the perovskite compound BaZrO3 ((001) film at +3% biaxial strain, space group Ima2, pseudocubic axes a ≤ b) was studied in PBEsol on r²SCAN+rVV10 geometries (remark: this method missed its lab check; its symmetry isn't settled), where its ε_∞,aa equals 4.93, its b-axis optical permittivity equals 4.93 and its ε^∞_cc equals 4.97.
Within GGA-PBEsol, monolayer Ga2Se3 in the α-In2Se3 structure (at -4% biaxial strain, in a form with sixfold metals and the middle anion centred (AbCaB), on the polar form's lattice) (remark: not checked against measurements; the gap closes away from the polar form, so it's sensitive to the k-mesh) is found to have a relative energy (polar phase set to zero) of 154.82 meV per 5-atom cell.
The F_i defect in Al3 Ti1 in I4/mmm, no. 139 (F absorbed from F2 gas into its preferred site, coordinated to 2 Al and 1 Ti) was studied in RPBE on rescaled r²SCAN geometries (remark: not checked against measurements), where its solution energy E_sol excluding zero-point energy equals -0.98 eV and its impurity solution energy after r2SCAN zero-point correction equals -0.95 eV.
A free-standing [0001] NW (diameter 0.8 nm) of Ru in P63/mmc, no. 194 (longitudinal transport at 300 K, 16 atoms per period) was studied in PBEsol on rescaled r²SCAN geometries (remark: not checked against measurements), where its ballistic quantum conductance at ΔE_F = -0.2 eV equals 6.26 G₀, its ballistic quantum conductance at ΔE_F = -0.1 eV equals 7.12 G₀, its ballistic quantum conductance at ΔE_F = +0.1 eV equals 5.56 G₀ and its ballistic quantum conductance at ΔE_F = +0.2 eV equals 7.24 G₀.
the gas-phase dissociative electron attachment e⁻ + Te(SiMe3)2 → Te(SiMe3) + SiMe3⁻ was studied in ωB97M-V//ωB97X-D3(BJ) (remark: not checked against measurements), where its thermochemical threshold E_th(0 K) equals 2.06 eV.
Within r²SCAN+rVV10, the reaction Mg* + 2 F* + 2 Hacac(g) → Mg vacancy + Mg(acac)2(g) + 2 HF(g) at a top Mg atom (originally bonded to 5 F) on (110)-oriented MgF2 surface (1.58 nm^2 surface supercell) (remark: this method missed its lab check on which materials etch) is found to have a total reaction energy per atom removed of 4.62 eV.
Within ωB97X-D3(BJ), the gas-phase reaction HfCpCl3 + HOSiH2OSiH2OH → Hf(OSiH2OSiH2OH)CpCl2 + HCl (second reactant: a molecular model of a pair of neighbouring silanols; surface modeled: silica) is found to have a H-O Mayer bond order (longer reacting bond in the second reactant) of 0.93.
Within transition-state theory on CCSD(T)//PBE0-D3(BJ), the gas-phase reaction GaH2(NCO) → GaH + HNCO (remark: not checked against measurements) is found to have a lg(k∞/s⁻¹) at T = 200 °C of -14.0, a lg(k∞/s⁻¹) at T = 300 °C of -9.2 and a lg(k∞/s⁻¹) at T = 400 °C of -5.7.
The reaction [C6H5S]* + Ru(tmm)(CO)3 → [C6H5S]Ru(tmm)(CO)2* + CO (Ru(tmm)(CO)3 = tricarbonyl(trimethylenemethane)ruthenium) at a full inhibitor layer of benzenethiol (bound by PhSH → C6H5S* + ½ H2; 5.4 per nm²) on bare Cu(111) slab (lateral cell area 1.48 nm², under 10 Pa of gas) was studied in transition-state theory on r²SCAN+rVV10 (remark: not checked against measurements; from a constrained structure, not a true saddle; with estimated vibrations), where its log₁₀ of the Arrhenius prefactor for the surface reaction starting from the adsorbed state, in s⁻¹, at 250 °C equals 13.0 and its log10(k/s⁻¹) from the adsorbed state at 250 °C equals -78.5.
Within LAK on r²SCAN geometries, an O atom (neighbours Zn at 1.96 Å (which has 4 O), Zn at 1.97 Å (4 O), Zn at 2.01 Å (4 O), Zn at 2.02 Å (4 O); 2.6 Å from the defect) at interstitial H (charge 0; as H on metal; nearest metals Zn at 1.7 Å, In at 2.4 Å, Zn at 2.8 Å, In at 2.9 Å and Zn at 3.1 Å) in amorphous InZnO_x (In/Zn = 1/2) (remark: a learned potential made the glass; the structure isn't a minimum in HSE06; this form is never the stable one in HSE06) is found to have an integrated s spin density within the atom's PAW sphere of 0.003 electrons and a p-orbital spin population in the atom's PAW sphere of 0.088 electrons.
An O atom (bonded to 1 In, 2 Ga and 1 Zn; 3.12 Å from the defect) at an O vacancy (charge +2; the missing O was bonded to 3 In; nearest metals In at 2.3 Å, In at 2.6 Å, In at 2.7 Å, Ga at 2.8 Å and Ga at 3.1 Å) in a-InGaZnO4 (cooling rate 3 K/ps) was studied in r²SCAN (remark: not checked against measurements; a learned potential made the glass; without the cell's charged background, about 0.2 eV higher per unit of positive charge; with the core hole its sign may differ), where its initial-state oxygen 1s core-electron binding energy minus its mean value in the film without defects equals 0.35 eV and its initial-state O 1s core-level binding energy shift relative to the same atom in the defect-free structure equals 0.36 eV.
a polar o-phase (Pca21) HfO2 (110) film with 8 layers of metal ions and vacuum on both sides (polar direction c, strained -3% along both in-plane directions, no surface passivation) was studied in r²SCAN+rVV10 (remark: not checked against measurements; it may have no barrier to the lower form; only metastable), where its surface energy (mean of both faces, relative to the equally strained crystal) equals 2.3 J/m^2, its total energy referenced to the zero-strain bulk monoclinic phase (space group P21/c) equals 745.4 meV per cation, its energy relative to the most stable structure found for this film equals 51 meV per cation and its absolute vacuum-level difference between the two surfaces equals 0.01 eV.
the gas-phase reaction BH2(CF3) → BH + CHF3 was studied in r²SCAN-D4//PBE0-D3(BJ) (remark: not checked against measurements; the program warned about an electronic state), where its molar enthalpy of reaction, Δ_rH_m, at 298 K equals 355.4 kJ/mol.
The C_i defect in Ni2 Si1 in Pnma, no. 62 (CH4/H2 atmosphere at 1 bar per gas, in the absence of compound formation) was studied in RPBE on rescaled r²SCAN geometries (remark: not checked against measurements), where its common logarithm of the equilibrium C-to-host atom ratio in solid solution at 100 °C equals -45.2, its common logarithm of the equilibrium C-to-host atom ratio in solid solution at 400 °C equals -23.0 and its common logarithm of the equilibrium C-to-host atom ratio in solid solution at 800 °C equals -12.5.
A Ga atom (bonded to 4 O; 3.67 Å from the defect) at an O vacancy (charge 0; the missing O was bonded to 3 Ga; nearest metals Ga at 1.4 Å, Ga at 1.6 Å, Ga at 3.3 Å, Zn at 3.3 Å and Zn at 3.3 Å) in amorphous oxide with a metal composition of In:Ga:Zn = 1:3:2 was studied in r²SCAN (remark: such values missed their lab check; a learned potential made the glass; the sign means little, as η is near 1), where its ⁷¹Ga quadrupole coupling constant (C_Q) equals 7.6 MHz and its quadrupolar asymmetry parameter η_Q equals 0.96.
Within r²SCAN ΔSCF, the P_Ge-H_i associate in diamond-cubic Ge in Fd-3m, no. 227 (at the measured lattice, charge 0, atom: Ge with 1 H at 1.60 Å, 3 Ge at 2.42 Å and 1 P at 3.11 Å, 1.6 Å from the defect) (remark: such values missed their lab check; one k-point can split like atoms by about 0.3 eV) is found to have a binding-energy shift of the Ge 2p photoemission peak from its position in the defect-free material of -0.24 eV, a Ge 2p initial-state CLS vs. defect-free bulk of -0.31 eV and a final-state contribution to the Ge 2p core-level shift relative to the perfect crystal of 0.07 eV.
Hg on Mg's site in MgO in Fm-3m (in its lowest form at each charge) was studied in HSE (remark: the supercell may bias an open shell's anisotropy; not checked against measurements), where its ε(+1/0) − E_VBM at ΔV/V = -1.5% (hydrostatic) equals 1.025 eV, its ε(+1/0) − E_VBM at ΔV/V = +1.5% (hydrostatic) equals 0.983 eV, its (+1/0) transition level above the valence band maximum under -2% biaxial (001) in-plane strain, for the lowest-energy orientation equals 1.141 eV, its (+1/0) transition level above the valence band maximum under +2% biaxial (001) in-plane strain, for the lowest-energy orientation equals 1.009 eV, its CTL (+1/0) from the valence band edge at -1% strain, [110] uniaxial loading, most favourable orientation equals 1.015 eV and its CTL (+1/0) from the valence band edge at +1% strain, [110] uniaxial loading, most favourable orientation equals 0.967 eV.
The ligand transfer O* + SiF4 → O-SiF3* + F*, which hands F to a top Zn atom (originally bonded to 3 O) on bare wurtzite ZnO(10-10) (1.34 nm² cell) was studied in RPBE//r²SCAN+rVV10 (remark: not checked against measurements), where its ΔE_ads before reaction (negative if bound) equals -0.73 eV and its reaction energy with the separated reactants as the zero of energy equals -0.44 eV.
the transition state of the gas-phase reaction HfCpCl3 + cyclo[OSiH2OSiH2] → Hf(OSiH2OSiH2Cl)CpCl2 (singlet path; second reactant: a molecular model of a siloxane ring of two Si; surface modeled: silica) was studied in ωB97X-D3(BJ), where its length of the breaking Hf–Cl bond equals 2.65 angstrom, its Hf-Cl Mayer bond order (breaking bond) equals 0.46, its length of the breaking Si–O bond equals 1.96 angstrom, its Si-O Mayer bond order (breaking bond) equals 0.54, its length of the forming Hf–O bond equals 2.08 angstrom and its Mayer's bond order for the nascent hafnium-oxygen bond equals 0.58.
a 5-layer stack of WSe2 in AbA BcB CaC BcB AbA stacking (stacking sequence read from the bottom up, capital letters denote anions) was studied in optB86b-vdW (remark: not checked against measurements), where its lattice constant a (taken from the isolated layer and kept fixed) equals 3.297 angstrom, its interlayer binding energy E_b per interface equals 24.84 meV Å⁻², its potential step (top vacuum minus bottom vacuum) equals 0.0 mV and its out-of-plane dipole moment per unit area P_2D (positive upward) equals 0.000 pC/m.
interstitial C at the coincidence interface of B20 CoSi(001) with Ti-terminated TiN(111) (one solute atom per 1.15 nm², matched at 6:15 surface cells, rotated by 0°, TiN strained by 1.5% and -2.4%) was studied in RPBE (remark: the same calculation in r2SCAN missed its lab check; an idealized interface, with no sites tried inside the TiN; the interface was relaxed in a higher electronic state; the conductor would break within itself first), where its Rice-Wang change in cleavage work per impurity atom (negative when embrittling), impurity left on the TiN side of the cleaved interface equals -0.43 eV.
Within HSE, wurtzite AlN with Be on 16.7% of the cation sites and Sn on 16.7% of the cation sites (stress-free, one quasi-random Al32Be8Sn8N48 cell) is found to have a longitudinal sound velocity v_33^D of 9.34 km s⁻¹.
gaseous BH(NEtMe) (name: (ethylmethylamido)hydridoboron) was studied in ωB97M-V//ωB97X-D3(BJ) (remark: not checked against measurements; the ion is at best metastable), where its AEA equals -0.02 eV and its anion vertical electron detachment energy (VEDE) equals 0.23 eV.
the gas-phase fragmentation of SiF(NCO)⁺ to F⁺ and neutral Si(NCO) was studied in ωB97M-V//ωB97X-D3(BJ) (remark: not checked against measurements), where its ΔE of dissociation at 0 K equals 14.00 eV.